CoNi$_{3}$Si$_{4}$ (No. 6)
functional: PBEsol
density of states within about 0.2 eV of the Fermi level: 0.265 states/eV per atom

MnCoGe (No. 194), +1% biaxial strain in the (0001) plane
functional: PBEsol
volume: 11.9 Å³ per atom

Na$_{2}$In$_{2}$GeS$_{6}$ (No. 9), +2.25% uniaxial strain along [100]
functional: PBE
energy relative to the unstrained cell: 0.772 meV/atom
uniaxial stress, positive in tension: 0.463 GPa

TaZrC$_{2}$ (No. 123)
functional: PBE
volume: 12.0 Å³ per atom

SrGdAl$_{3}$O$_{7}$ melilite (No. 35)
functional: PBE+U
largest spin moment on one atom: 6.840 μB

tantala (Ta$_{2}$O$_{5}$) (No. 55), +3.38% shear strain between [010] and [100]
functional: HSE06@PBE
computed band gap: 4.80 eV
experiment: Ta2O5 (phase not stated): band gap = 4.0 eV (n-type)

PNbS4 (I-4), +1% biaxial strain in the (001) plane
functional: PBE
energy relative to the unstrained cell: 0.190 meV/atom
mean in-plane stress, positive in tension: 0.121 GPa

Cu$_{2}$CoGa (No. 225)
functional: PBEsol
lowest optical phonon at the zone centre (negative if imaginary): 176.5 cm⁻¹